bare MgO(100), etch step COF2(g) → COF (on 1 Mg and 1 O) + F (on 2 Mg), with the surface's Mg-O parted (COF2 breaking its C-F bond), 1.41 nm² cell by rev-vdW-DF2//r2SCAN+rVV10 (remark: not checked against measurements; the product is barely a minimum) => reaction energy (from the separated reactants to the product) -0.66 eV
indium gallium zinc oxide, lattice O atom given an initial recoil energy, layered, Ga/Zn-ordered structure, axes b < a < c, bonded to 2 Ga and 2 Zn, 182-atom cell at 0 K, kicked about 3° off [010], 33° from pointing at a bonded neighbour, on a line that passes 0.2 Å from the O atom 3.3 Å ahead, one trajectory after a recoil of 17.2 eV by r2SCAN molecular dynamics (remark: may be off, as a trajectory didn't conserve energy well) => kinetic energy of the struck atom (at 3.12 fs) 15.50 eV, kinetic energy of the struck atom (at 3.91 fs) 14.41 eV, kinetic energy of the struck atom (at 5.5 fs) 11.56 eV, kinetic energy of the struck atom (at 9.03 fs) 8.82 eV, kinetic energy of the struck atom (at 13.18 fs) 9.68 eV, kinetic energy of the struck atom (at 18.38 fs) 6.96 eV
α-cristobalite SiO2(101) with 4.9 single silanols per nm², band of the torsion of SH bonded to Mo (one mode per cell) at the reacting site after the step O-MoCl4* + H2S → O-MoCl3(SH)* + HCl (earlier: MoCl5 binds at O-H and loses Cl as HCl), 1.6 nm² cell by rev-vdW-DF2 (remark: such values missed their lab check in r2SCAN+rVV10; the product may have lower forms) => harmonic wavenumber 420 cm-1
gallium zinc oxide (amorphous, 1 Ga per 1 Zn), O atom (bonded to 1 Ga and 2 Zn; to 1 Ga and 3 Zn without the defect; 2.62 Å from the defect) at an O vacancy (charge +2; the missing O was bonded to 4 Zn; nearest metals Zn at 2.3 Å, Zn at 2.5 Å, Zn at 2.7 Å, Zn at 2.7 Å and Ga at 3.3 Å) by DFT-r2SCAN (remark: not checked against measurements; a learned potential made the glass; without the cell's charged background, about 0.2 eV higher per unit of positive charge; with the core hole its sign may differ) => initial-state O 1s binding-energy shift (relative to its element's mean in the defect-free film) 0.09 eV, initial-state O 1s binding-energy shift (relative to the same atom without the defect) -0.08 eV
TS1 in water for HF breaking the Si-O linkage of Si(CH3)(OH)2-OSiH3 (cluster model for a low-k organosilicate dielectric), 6 further explicit waters, etchant at 1 mol/L, associative path; at this point: Si-F forms by B3LYP-D4/C-PCM => Si-O distance (bond to the leaving group) 1.676 Å, magnitude of the imaginary frequency 139 cm-1, Si-F distance (forming bond) 2.264 Å, angle between the forming bond and the bond to the leaving group 171 degrees
HfO2 [Pca21], C on O's site next to Ti on Hf's site, charge -1, spin 1/2, on the O site with 3 Hf at a mean 2.10 Å, about C1 symmetry, nucleus: O with 4 Hf at 2.13 to 2.25 Å, 2.86 Å from the atom with the most spin by DFT-HSE06 (remark: this charge is never the stable one; the electron may be partly the host's own) => principal ¹⁷O hyperfine value (smallest in size) -6.53 MHz, principal ¹⁷O hyperfine value (middle in size) -6.59 MHz, principal ¹⁷O hyperfine value (largest in size) -15.9 MHz, core-polarization part of the isotropic ¹⁷O hyperfine coupling 2.27 MHz
Al(CH2CHCH2)(C2H5)2* → Al(CH2CHCH2)(C2H5)* + C2H5* on Al-terminated Ni2Al3(10-11) by RPBE//rev-vdW-DF2 (remark: this method puts whole depositions too far uphill) => reaction energy (each species adsorbed separately) -0.66 eV
three-step thermal ALD of Mo5Si3 with MoI4, SiH4 and H2 pulses, in that order, on Si-terminated Mo5Si3(110), doses: 10 Pa for 2 s then 100 Pa for 10 s then 100 Pa for 10 s, with 5 s purges by a mean-field microkinetic model on optB88-vdW//rev-vdW-DF2 (worse than guessing on published processes) (remark: this model missed its lab check; growth from the precursor alone may be false; some by-products' volatility is assumed; no growth of Mo5Si3; that may be false, as this functional puts deposition too far uphill) => net Mo growth per cycle (100 °C) 0.00 atoms/nm², net Si growth per cycle (100 °C) 0.00 atoms/nm², net Mo growth per cycle (200 °C) 0.00 atoms/nm², net Si growth per cycle (200 °C) 0.00 atoms/nm², net Mo growth per cycle (300 °C) 0.00 atoms/nm², net Si growth per cycle (300 °C) 0.00 atoms/nm²
hafnium zirconate [Pc], interstitial H next to a La substitutional on Zr (H_i–La_Zr), polar orthorhombic phase, Hf and Zr in alternate (001) planes, charge -1, spin 1/2, about C1 symmetry, nucleus: H with 1 O at 0.97 Å, 1 Hf at 2.36 Å, 1 Zr at 2.43 Å and 1 La at 2.94 Å, part of the defect, 2.43 Å from the atom with the most spin by DFT-HSE06 (remark: this charge is never the stable one) => principal ¹H hyperfine value (smallest in size) 2.24 MHz, principal ¹H hyperfine value (middle in size) 2.52 MHz, principal ¹H hyperfine value (largest in size) 9.79 MHz
intermediate of the gas-phase protolysis Ti(N(CH3)2)2Cl2 + N2H4 → Ti(N(CH3)2)2(NH2NH)Cl + HCl, singlet state, with the old H-N and the new Ti-N as its only reacting bonds by PW6B95-D3(BJ)//ωB97X-D3(BJ) (remark: not checked against measurements) => enthalpy at 298 K relative to the separated reactants -1.8 kJ/mol
Zn substituting for Cu at the Al-terminated θ-CuAl2(001)/bilayer graphene coincidence interface, one solute atom per 1.08 nm², matched at 3:20 surface cells, rotated by 15°, graphene strained by 3.5% and -0.4% by rev-vdW-DF2 (remark: not checked against measurements; an idealized interface, with no sites tried inside the graphene) => segregation energy from a substitutional site in bulk CuAl2 (negative if bound) (most stable site) -0.08 eV
aluminium nitride [P6_3mc], ordered alloy with B substituting for 1 of 8 Al atoms, B4 parent lattice, cell formula Al7BN8, cell symmetry P3m1, total charge 0, tensile axis [0001], uniaxial stress conditions by DFT-PBEsol (remark: the structure may change to another form before the highest stress) => true tensile stress (at 12.8% tensile strain) 24.3 GPa, true tensile stress (at 15.3% tensile strain) 27.0 GPa, true tensile stress (at 17.8% tensile strain) 30.9 GPa, true tensile stress (at 20.3% tensile strain) 33.2 GPa, true tensile stress (at 21.2% tensile strain) 33.2 GPa